Computed values

| Formula | Space group | Theory | DD-r2SCANH minimum direct gap minus fundamental gap [eV] |
|---|---|---|---|
| tetragonal AgCdAlTe3 | I-42d | DD-r2SCANH with spin-orbit coupling | 0.00 |
| rhombohedral ZnAlSbTe | R3m | DD-r2SCANH with spin-orbit coupling | 0.00 |